Calculated properties

crystal, symmetry, case, theory, remark, result
sulphotsumoite (Bi3STe2), -, "Nb(Bi) center (next to 3 S), 1 out of 18", r2SCAN+rVV10, -, ΔE_sub -0.36 eV
chromium palladium telluride (Cr2PdTe6), -, "neutral V(Te) center in a sheet, supercell size: 36 atoms, reference: pure elements", r2SCAN, -, energy of formation 1.33 eV
monoclinic Sr-Mg-Zn compound SrMg8Zn4, C2/m, "neutral Mg(Zn) center, 26-atom supercell", HSE06, doubtful, density of electronic states g(E) within roughly 0.4 eV on either side of the Fermi level 0.328 states/eV per atom
hexagonal N2PSnTi4(11-20) surface, P-6m2, 6.2 Å thin film, PBEsol, -, workfunction 3.78 eV
trigonal CHfMoN, P31m, "Cr(Mo) center (6-fold site), 11.1% Cr substitution", HSEsol, -, density of electronic states g(E) within roughly 0.4 eV on either side of the Fermi level 0.303 states/eV per atom
monoclinic cadmium mercury oxide (Cd5HgO6), C2/m, "(010) surface, 15.0 Å thin film", optPBE-vdW, -, density of electronic states g(E) within roughly 0.2 eV on either side of the Fermi level 0.165 states/eV per atom
orthorhombic Ti-Ru compound Ti2Ru(010) surface, Cmcm, 6.6 Å thin film, PBEsol+DMFT, -, max. long-lived d moment (PM state) 0.322 μ_B; max. instantaneous d moment 1.640 μ_B; quasi-particle mass in units of the bare band mass 1.241
trigonal Be3Cd2Se3Te3Zn, P31m, -, PBEsol+D3(BJ), -, "calculated direct gap Eg,dir 1.354 eV"